Al₈As₆PSb [Pmm2], Te_{Sb} defect, 1 out of 4
functional: DFT-PBEsol
remark: doubtful
substitutional energy: 0.04 eV

ordered NbS₀.₅Se₁.₅ [P-6m2], Ta_{Nb} defect (site 1 of 3), 1 out of 12
functional: r²SCAN+D3(BJ)-ATM+SOC
remark: doubtful: it includes the strain energy of another functional's geometry
substitutional energy: 0.04 eV

Cd₂SSe₂Zn [Cmc2₁], Mg_{Zn} defect, 1 out of 6
functional: DFT-r2SCAN
substitutional energy: -1.30 eV

Th3P4-type La₃Se₄, Zr_{La} defect, 1 out of 12
functional: N12
substitutional energy: 2.31 eV

PdPt₉Ti₂ [P4/mmm], Ni_{Pt} defect (site 2 of 4), 1 out of 18
functional: MACE-MPA-0 (machine-learned potential)
substitutional energy: 0.40 eV

PTa [I4₁md], Mo_{Ta} defect, 1 out of 18
functional: DFT-HSE06
remark: doubtful: it includes the strain energy of another functional's geometry
substitutional energy: 1.01 eV

C₂Mo₃N₂Ti [P3m1], P_{C} defect (next to 3 Mo and 3 Ti), 1 out of 8
functional: PET-OMat-S (machine-learned potential)
substitutional energy: 0.11 eV

β-Y2Si2O7 [C2/m], Mn substituting for Si, 1 in 6
functional: DFT-PBEsol
substitutional energy: 5.13 eV

La4NS3Cl3 [P63mc], As substituting for N, 1 in 4
functional: PET-OMat-S (machine-learned potential)
substitutional energy: 3.48 eV

C₇Si₅ [Pmm2], Bi_{Si} defect (site 4 of 5), 1 out of 20
functional: DFT-PBEsol
substitutional energy: 6.65 eV

cubic Laves phase Al₂Yb, Si_{Al} defect, 1 out of 16
functional: DFT-PBEsol
substitutional energy: -0.22 eV

AlCNbZr [P6₃mc], Ge_{Al} defect, 1 out of 8
functional: DFT-HSE06
remark: doubtful: it includes the strain energy of another functional's geometry
substitutional energy: -0.23 eV